Within r2SCAN+rVV10, RbAlBr4 in Pnma is found to have a density of 3.45 g/cm³, an energy above competing phases of -92 meV/atom and a cohesive energy of 3.33 eV/atom.
Measurements on CrS (P63/mmc) find a density of 4.85 g/cm³ (hexagonal). Measurements on CrS (phase not stated) find a cohesive energy of 824 kJ/mol, or 4.27 eV per atom (heats of formation). NiAs-type CrS was studied in r2SCAN+rVV10, where its density equals 4.43 g/cm³, its energy above competing phases equals 25 meV/atom, its cohesive energy equals 4.29 eV/atom and its states at Fermi level equals 0.42 per eV per atom.
Within r2SCAN meta-GGA, Li2CuVO4 in Pmn21 is found to have a density of 3.70 g/cm³, an energy above competing phases of 15 meV/atom and a cohesive energy of 5.04 eV/atom.
SbBrCl4 in P1 was studied in r2SCAN+D4, where its density equals 2.89 g/cm³ and its energy above competing phases equals 83 meV/atom.
Within r2SCAN meta-GGA, CsCuSe4 in P21 is found to have a density of 4.54 g/cm³ and a cohesive energy of 2.96 eV/atom.
Within r2SCAN meta-GGA, ScRu2Si2 in I4/mmm is found to have a density of 6.43 g/cm³, an energy above competing phases of 26 meV/atom, a cohesive energy of 6.04 eV/atom and a states at Fermi level of 0.48 per eV per atom.
LaCeAl2O6 in R32 was studied in r2SCAN meta-GGA, where its density equals 6.58 g/cm³, its energy above competing phases equals 0 meV/atom and its cohesive energy equals 6.81 eV/atom.
Within r2SCAN meta-GGA, GdMgAg2 in Fm-3m is found to have a density of 7.64 g/cm³, a cohesive energy of 3.12 eV/atom and a states at Fermi level of 0.60 per eV per atom.
K3Na2Mn5O10 in Pmmn was studied in r2SCAN+U+rVV10, where its density equals 4.13 g/cm³ and its energy above competing phases equals 10 meV/atom.
La2Eu2C2Cl5 in Immm was studied in r2SCAN+rVV10, where its density equals 4.87 g/cm³, its energy above competing phases equals 74 meV/atom, its cohesive energy equals 5.22 eV/atom and its states at Fermi level equals 0.39 per eV per atom.
GdAgSn in P63mc was studied in r2SCAN meta-GGA, where its density equals 8.78 g/cm³, its energy above competing phases equals -79 meV/atom, its cohesive energy equals 4.02 eV/atom and its states at Fermi level equals 0.12 per eV per atom.
Within r2SCAN+rVV10, LaSiSb in Cmcm is found to have a density of 6.03 g/cm³, an energy above competing phases of 168 meV/atom, a cohesive energy of 4.79 eV/atom and a states at Fermi level of 0.31 per eV per atom.
Within DFT (PBE), NaLiSiF6 in F-43m is found to have a density of 2.70 g/cm³, an energy above competing phases of 33 meV/atom and a cohesive energy of 4.65 eV/atom.
Within r2SCAN meta-GGA, YZrF7 in P21/m is found to have a density of 3.71 g/cm³, an energy above competing phases of 19 meV/atom and a cohesive energy of 6.00 eV/atom.
TlSrCl3 in Pnma was studied in r2SCAN+rVV10, where its density equals 4.25 g/cm³, its energy above competing phases equals 50 meV/atom and its cohesive energy equals 3.85 eV/atom.
KCu5S3 in P2/m was studied in r2SCAN+rVV10, where its density equals 4.88 g/cm³, its energy above competing phases equals 18 meV/atom and its cohesive energy equals 3.87 eV/atom.
LaFeGe3 in I4mm was studied in r2SCAN meta-GGA, where its density equals 7.13 g/cm³, its energy above competing phases equals 29 meV/atom, its cohesive energy equals 4.49 eV/atom and its states at Fermi level equals 0.32 per eV per atom.
Within r2SCAN+rVV10, Rb2SiI6 in P4/mnc is found to have a density of 4.57 g/cm³, an energy above competing phases of 76 meV/atom and a cohesive energy of 2.59 eV/atom.
Within r2SCAN meta-GGA, NbVO4 in P212121 is found to have a density of 5.03 g/cm³, an energy above competing phases of 35 meV/atom and a cohesive energy of 6.53 eV/atom.
Within r2SCAN meta-GGA, SrCaMg2Si2 in P21/m is found to have a density of 2.68 g/cm³, an energy above competing phases of 13 meV/atom and a cohesive energy of 3.25 eV/atom.
Within r2SCAN meta-GGA, KAuTe in Pmma is found to have a density of 5.52 g/cm³, an energy above competing phases of 11 meV/atom and a cohesive energy of 2.94 eV/atom.
CsAuHg in P63/mmc was studied in DFT (PBE), where its density equals 7.74 g/cm³, its cohesive energy equals 1.61 eV/atom and its states at Fermi level equals 0.29 per eV per atom.
Within r2SCAN meta-GGA, Cs2BeSn in Cmcm (no spin) is found to have a density of 3.95 g/cm³ and a cohesive energy of 2.14 eV/atom.
LiTlO2 in R-3m was studied in r2SCAN+rVV10, where its density equals 8.62 g/cm³, its energy above competing phases equals 32 meV/atom and its cohesive energy equals 3.70 eV/atom.